r2SCAN meta-GGA gives SrCa2Ti2O7 (I4/mmm, #139) a ⟨ħω_LO⟩ of 75 meV.

r2SCAN + SOC gives Zn2TeSe (P3m1, #156) (remark: The undoped crystal's own electrons and holes change the coefficient by 10 μV/K or more up to 10¹⁸ per cm³ at 900 K, and the second set's often at heavier doping and lower temperature too. Those values hang on the gap, and on giving electrons and holes the same relaxation time. r2SCAN usually makes a gap too narrow. HSE06 gives these bands a gap of 1.21 eV) an intrinsic carrier concentration at 600 K of 5.7e+15 cm⁻³ and an intrinsic carrier concentration at 900 K of 1.4e+17 cm⁻³.

HSE06 hybrid DFT gives pyrochlore Tm2Mn2O7 an optical permittivity ε_opt of 6.08, an optical index n of 2.47, a linear birefringence of 0.000, a below-gap reflectance of 0.179 and an electronic polarizability of 17.7 Å³ per formula unit.

r2SCAN + SOC predicts that holes in Y2Ag2Te3Se (Cm, #8) (remark: The undoped crystal's own electrons and holes change the coefficient by 10 μV/K or more up to 10¹⁸ per cm³ at 900 K, and the second set's often at heavier doping and lower temperature too. Those values hang on the gap, and on giving electrons and holes the same relaxation time. r2SCAN usually makes a gap too narrow. HSE06 gives these bands a gap of 1.23 eV) has a Seebeck coefficient at 900 K and a carrier concentration of 1e+18 cm⁻³ of 493 μV/K, a Seebeck coefficient at 900 K and a carrier concentration of 1e+19 cm⁻³ of 351 μV/K, a Seebeck coefficient at 900 K and a carrier concentration of 1e+20 cm⁻³ of 183 μV/K and a Seebeck coefficient at 900 K and a carrier concentration of 1e+21 cm⁻³ of 105 μV/K.

r2SCAN meta-GGA gives Ga2GeO4 (Ama2, #40) a second-order elastic constant C11 of 106 GPa, a second-order elastic constant C12 of 28.2 GPa, a second-order elastic constant C13 of 39.2 GPa, a second-order elastic constant C22 of 62.2 GPa, a second-order elastic constant C23 of 23.5 GPa and a second-order elastic constant C33 of 154 GPa.

r2SCAN meta-GGA predicts that BiMgO3 (R3, #146) has a Kurtz–Perry effective second-harmonic generation coefficient d_KP of 9.98 pm/V, a maximum second-order NLO coefficient d for co-polarized fundamental and SH waves of 14.5 pm/V and a Miller's delta of 0.147 pm/V.

r2SCAN+rVV10 and r2SCAN gives BiAsO3 (P21/c, #14) a ν of the strongest IR band of 469 cm^-1, an infrared intensity I_IR of the strongest IR-active phonon of 830 km/mol, a summed IR intensity ΣI_IR of 4373 km/mol and a highest polar longitudinal optical phonon frequency of 751 cm^-1.

r2SCAN+rVV10 predicts that Sr2ZnBiSb (Cmc21, #36) (remark: without LO-TO splitting) has an ω_max(Γ) of 166 cm^-1.

r2SCAN meta-GGA gives BaMgTe2O7 (Ama2, #40) a Fröhlich coupling constant α for electrons of 3.80, an electron polaron binding energy E_p of 204 meV, a valence-band Fröhlich constant of 5.52 and a ⟨ħω_LO⟩ of 51 meV.

r2SCAN meta-GGA predicts that Sr2Mg2P3 (C2/m, #12) has an E_f of -1.15 eV atom⁻¹.

r2SCAN+rVV10 predicts that RbCeTe2 (R-3m, #166) has a r.m.s. amplitude of thermal vibration of Rb along the c-axis at T = 298 K of 0.132 angstrom, an rms thermal displacement of Rb atoms normal to the c axis at 298 K of 0.149 angstrom, a r.m.s. amplitude of thermal vibration of Ce along the c-axis at T = 298 K of 0.120 angstrom, an rms thermal displacement of Ce atoms normal to the c axis at 298 K of 0.100 angstrom, a r.m.s. amplitude of thermal vibration of Te along the c-axis at T = 298 K of 0.116 angstrom and an rms thermal displacement of Te atoms normal to the c axis at 298 K of 0.113 angstrom.

r2SCAN+rVV10 predicts that Ba2SrAl2As4 (C2/m, #12) (600 K) has a percentage ratio of third-order to harmonic forces under classical thermal sampling of 27, a 4ph percentage of the scattering rate of heat-carrying modes of 12 and a 100 × κ_C/(κ_P + κ_C) of 10.